r2SCAN + T-matrix and Boltzmann transport predicts that a Na_C center in β-carborundum (charge +2, 1 unpaired electron, Na relaxed off the site, no free-carrier scattering, 1e20 defects/cm³) (remark: this method missed its lab check on dopants that give free carriers; the defect's scattering is probably a little low; leaves out scattering by the defect's spin or reorientation; rough, as an atom is too loosely held to be harmonic) has a κ_lat at 300 K with the defect modeled as a pure force-constant perturbation of 193 W m-1 K-1.